First-principles data

## I-42d AgInTe2(001) on P21/c TaON(11-1)
r²SCAN+rVV10 results
separation work: 0.480 J/m²
shortest distance across the interface: 2.13 Å
interface dipole: 0.484 eV

## ZrSi(001) (Cmcm)/Ge<sub>4</sub>As<sub>2</sub>Te<sub>7</sub>(0001) (R-3m) junction
r²SCAN+rVV10 results
remark: this method failed a lab check: work of separation
separation work: 1.14 J/m²

## TaC(100) (Fm-3m)/BaMg<sub>2</sub>As<sub>2</sub>(10-11) (P-3m1) junction
r²SCAN+rVV10 results
remark: this method failed a lab check: work of separation
separation work: 0.784 J/m²

## ZnWO<sub>4</sub>(010) (P2/c)/MgF<sub>2</sub>(100) (P4<sub>2</sub>/mnm) junction
r²SCAN+rVV10 results
separation work: 0.441 J/m²
shortest distance across the interface: 2.05 Å
interface dipole: -0.682 eV

## film of Pd(001) on Ti-terminated PbTiO<sub>3</sub>(100)
r²SCAN+rVV10 results
remark: this method failed a lab check: a work of adhesion's change between two substrates
ideal work of separation (W<sub>sep</sub>): 1.43 J/m²
min(W<sub>sep</sub>, 2γ_metal): 1.43 J/m²
angle of contact: 109 degrees

## TiSi<sub>2</sub>(010) (Cmcm)/Pd<sub>7</sub>Se<sub>4</sub>(010) (P2<sub>1</sub>2<sub>1</sub>2) junction
r²SCAN+rVV10 results
separation work: 3.14 J/m²
shortest distance across the interface: 2.25 Å
contact potential across the interface: -1.14 eV

## InBi(001) (P4/nmm)/Cu(111) (Fm-3m) junction, coincidence cell 4
r²SCAN+rVV10 results
separation work: 1.12 J/m²
shortest distance across the interface: 2.66 Å
contact potential across the interface: -0.493 eV

## Sr<sub>2</sub>Si(001) (Pnma)/AlInN<sub>2</sub>(010) (Pmc2<sub>1</sub>) [wurtzite (10-10)] junction, coincidence cell 2
r²SCAN+rVV10 results
separation work: 1.75 J/m²
shortest distance across the interface: 2.38 Å
interface dipole: -1.60 eV

## PdCu<sub>3</sub>(111) (Pm-3m)/CaMg<sub>2</sub>N<sub>2</sub>(0001) (P-3m1) junction
r²SCAN+rVV10 results
remark: this method failed a lab check: work of separation
separation work: 1.41 J/m²

## film of In(101) on LaGaO<sub>3</sub>(120)
r²SCAN+rVV10 results
remark: this method failed a lab check: a work of adhesion's change between two substrates
ideal work of separation (W<sub>sep</sub>): 0.730 J/m²
min(W<sub>sep</sub>, 2γ_metal): 0.732 J/m²
angle of contact: 65.4 degrees

## XeF<sub>2</sub>(101) (I4/mmm)/Xe(100) (Fm-3m) junction
r²SCAN+rVV10 results
separation work: 0.118 J/m²
shortest distance across the interface: 3.28 Å
interface dipole: 0.0606 eV

## film of Os(0001) on MoN(10−11)
r²SCAN+rVV10 results
ideal work of separation (W<sub>sep</sub>): 4.66 J/m²
min(W<sub>sep</sub>, 2γ_metal): 4.66 J/m²
angle of contact: 73.9 degrees
film–substrate separation: 1.94 Å